First-principles data

alpha-Al$_{2}$O$_{3}$, Tc atom occupying an Al lattice site (Tc$_{\mathrm{Al}}$), 0 charge state, S = 1, near-C1 symmetry / DD-PBE0 on HSE06 geometries / spin population summed over all Al atoms: 0.03 electrons / spin population summed over all O atoms: 0.32 electrons / spin population summed over all Tc atoms: 1.66 electrons
amorphous InGaZnO$_{4}$ with 6.9 OH/nm², band of the Ga-O stretch of O bonded to two Ga and two Zn (one mode per cell) at the reacting site before the step O-H* + O-ZnEt* → (O)2Zn* + C2H6 (earlier: ZnEt2 binds at O-H and loses Et as C2H6), slab model with a cell area of 1.2 nm² / r2SCAN+rVV10 (remark: such values missed their lab check in r2SCAN+rVV10; one small patch, and a learned potential made the glass; less sure, as it couples to atoms that were held) / harmonic frequency: 513 cm-1
SiO2 on Si0.75Ge0.25(110) strained to Si, O atom (bonded to 2 Si at 1.61 to 1.62 Å with an angle of 153°; 2.5 Å from the defect's centre; 4.9 Å into the amorphous SiO2 from the other interface) at an O vacancy (charge 0; 5.5 Å into the amorphous SiO2 from the interface) in a stack / HSE06 ΔSCF (remark: atoms' shifts narrowly missed their lab check; one small model of the interface) / O 1s chemical shift relative to the same atom in the absence of the defect: -0.12 eV
ZrHfO$_{4}$ (Pc, no. 7), W–vacancy complex (W$_{\mathrm{Hf}}$–V$_{\mathrm{Zr}}$), ferroelectric orthorhombic phase with alternating (001) planes of Hf and Zr, q = 0 / DFT (r2SCAN) / O Bader charge (mean of 2 atoms, 3.1 Å from defect centre): -1.25 e / net atomic charge from Bader analysis for one Zr atom 3.1 Å from the center of the defect: 2.63 e / net atomic charge from Bader analysis for one O atom 3.6 Å from the center of the defect: -1.26 e / net atomic charge from Bader analysis for one O atom 3.7 Å from the center of the defect: -1.31 e / net atomic charge from Bader analysis for one Hf atom 3.8 Å from the center of the defect: 2.66 e / net atomic charge from Bader analysis for one O atom 3.9 Å from the center of the defect: -1.31 e
amorphous In-Ga-Zn oxide (In:Ga:Zn = 4:1:1), Zn atom (bonded to 4 O; 3.11 Å from the defect) at an O vacancy (charge 0; the missing O was bonded to 2 In and 1 Ga; nearest metals In at 1.3 Å, In at 1.9 Å, Ga at 2.6 Å, Zn at 3.1 Å and In at 3.9 Å) / HSE06 on r2SCAN geometries (remark: such values missed their lab check; a learned potential made the glass) / QCC C_Q for Zn-67: -30.4 MHz
N$_{2}$H$_{4}$ on the bare In$_{2}$O$_{3}$(111) surface, bixbyite structure, coverage 0.56 per nm², reacted: split into N2H2 (unbound) and 2 × H (on O), 2 N-H bonds opened / rev-vdW-DF2//r2SCAN+rVV10 (remark: electrons probably enter the slab's conduction band, so it's sensitive to the cell and method; other products may be lower) / energy of reactive adsorption from the gas phase, negative for exothermic adsorption: -1.26 eV
a free-standing (001) film of 6 cation layers cut from tetragonal (P42/nmc) ZrO2, indexed on a 3.6 × 3.6 × 5.2 Å cell, with 2 × (O added as a peroxide) on each face per 26 Å² cell / LDA on r2SCAN+rVV10 geometries (remark: not checked against measurements; the bare film is only metastable) / ΔE$_{rxn}$ for bare film + O$_{2}$ → surface peroxide, per O added (negative if exothermic): -0.171 eV
amorphous hydrogenated silicon carbide (a-SiC:H) containing 42 at.% hydrogen (Si$_{40}$C$_{44}$H$_{60}$ model), reaction Si-Si + HBr → Si-Br + H-Si of one molecule with one Si-Si bond, single representative site, bond length 2.39 Å, nearest neighbors 1 H, 2 C and 1 Si for the attacked Si and 2 C and 2 Si for the leaving Si, whose other bonds lie at 95°, 115° and 130° to the breaking bond / PBE0-D3(BJ) on r2SCAN+rVV10 geometries (remark: the glass is a bond-switching model; the highest of 2 saddles) / theoretical zone-centre energy gap of the cell at the reaction's saddle point: 3.79 eV
bare Ir(111), band of the antisymmetric Si-C stretch of CH3 bonded to Si (mixed with the rock of CH3 bonded to Si; 2 modes per cell) at the reacting site before the step Cl* + SiMe3* → SiMe3Cl (earlier: SiMe3Cl dissociates at its bond to Cl), 1.0 nm² cell / r2SCAN+rVV10 (remark: not checked against measurements) / integrated IR absorption intensity per cell, polarised along the surface normal: 0.0 km/mol
the third transition state in the aqueous cleavage of the Si-O bond of Si(OH)2-O in the ring Si(OH)2O(SiH2O)4 (a cluster model of SiO2) by HF with HCl, 3 further explicit waters, etchant at 1 mol/L, its parts already together, associative path; at this point: Si-O breaks / ωB97M-V/SMD//B3LYP-D4 / Si-O WBO (bond to leaving group): 0.20 / central Si atomic charge (IAO): 1.97 e / IAO-derived partial atomic charge on the O being displaced: -0.88 e
V_N center near the BN (hexagonal)/WSe$_{2}$ (monolayer) interface, 5.1 Å into the h-BN from interface 1, at a site bonded to 3 B, Fermi level at the VBM of monolayer WSe2, against N2 molecules / HSE06+D3(BJ) (remark: one site in one model; not checked against measurements) / ΔE$_{f}$, charge state 0: 8.29 eV
AlN, B–Hf complex (B$_{\mathrm{Al}}$–Hf$_{\mathrm{Al}}$), charge 0, spin 1/2, about C1 symmetry, nucleus: Al with 4 N at 1.89 to 1.90 Å, 5.33 Å from the atom with the most spin / PBEsol on HSE06 geometries / aluminum-27 nuclear quadrupole coupling eQV_zz/h: 1.37 MHz / net unpaired spin inside the atomic Voronoi polyhedron: 0.013 electrons
ZnO, Ag–Si complex (Ag$_{\mathrm{Zn}}$–Si$_{\mathrm{Zn}}$), charge +2, C1 symmetry, local vibrational mode: the 3rd highest of 4 / RPBE at r2SCAN's lattice (remark: its lab check passed, but had no case like this) / harmonic vibrational frequency: 808 cm-1
amorphous In-Ga-Zn-O (In:Ga:Zn = 5:1:6), O atom (of a hydroxyl; neighbours In at 2.24 Å (which has 6 O), In at 2.25 Å (5 O), Zn at 2.27 Å (5 O); H at 0.970 Å; 0.97 Å from the defect) at interstitial H (charge +1; as a hydroxyl; nearest metals In at 2.6 Å, In at 2.6 Å, Zn at 2.7 Å, Zn at 2.7 Å and In at 3.0 Å), broadening = 1 eV, energy calibrated to expt. ZnO peak / r2SCAN with a full core hole (remark: such values missed their lab check; a learned potential made the glass) / rising-edge energy at 0.25 Mb in the O K-edge absorption spectrum: 533.14 eV / normalized first moment of the O K-edge XAS spectrum over 528–548 eV: 539.05 eV / oxygen K-edge absorption peak energy (1st of 3 peaks): 535.2 eV / O K-edge NEXAFS peak energy (2nd peak out of 3): 538.0 eV / photon energy at the 3rd of 3 O K-edge absorption maxima: 542.3 eV
fluorite CaF$_{2}$, O–O complex (O$_{\mathrm{F}}$–O$_{\mathrm{F}}$), most favourable atomic arrangement for each defect charge / hybrid DFT (HSE06) (remark: not checked against measurements) / defect relaxation volume in charge state +1 at E$_{F}$ = E$_{VBM}$: 7.8 Å³ / ΔV$_{rel}$ (q = +1, E$_{F}$ = E$_{C}$): 20.0 Å³
bare β-Ga$_{2}$O$_{3}$(010) surface, reaction H2O → OH* + H* (dissociative adsorption), 1.37 nm² simulation cell / RPBE//r2SCAN+rVV10 (remark: not checked against measurements) / adsorption energy before reaction (negative if bound): -1.03 eV / reaction energy relative to the separated reactants: -1.13 eV / reaction energy relative to the separated reactants, product at the best site found: -1.87 eV